Calculated properties

Crystal, Case, Theory, Remark, Result
reaction HCl* → Cl* + H* on Al/Rh-terminated RhAl(110) precovered with 8.9 O per nm², supercell area of 1.01 nm², RPBE//rev-vdW-DF2, "the surface itself rearranges; an adsorbed state may be short-lived; only a state on top of the layer, and a chemisorbed one may have been missed; the saddle has no imaginary mode on a rigid slab; may include a further rebuilding of the surface", activation energy from the adsorbed reactant 0.13 eV
Al(Me-amd)(C2H5)2 adsorbed on Al-terminated NiAl(100), "Me-amd: N,N'-dimethylacetamidinate", rev-vdW-DF2, a bond is so stretched that an adsorbate may be little more than its pieces, adsorption-induced change in zero-point energy 0.02 eV; net QTAIM charge on the adsorbate -2.83 e; Δφ on adsorption at 1.49 nm² per adsorbate -0.60 eV; highest unscaled harmonic adsorbate frequency ω_max 3022 cm^-1
adsorbed platinum cluster of 2 atoms on single-layer MoSe2, "most favorable adsorption geometry found, cluster unreacted with the surface", rev-vdW-DF2, the same calculation in r2SCAN+rVV10 missed its lab check; the program warned about an electronic state; the flat form isn't level, binding energy per atom relative to free atoms (positive = bound) 3.07 eV
α-quartz SiO2(10-10) with 7.6 vicinal silanols per nm², "Cl atom (bonded to Al) of intact adsorbed AlCl3, at a coverage of 0.76/nm²", r²SCAN ΔSCF on r²SCAN+rVV10 geometries, "its lab check passed, but had no case like this", "Cl 2p3/2 core-level binding energy (CLBE, from the surface's pre-adsorption vacuum level, aligned to one measured peak) 204.76 eV"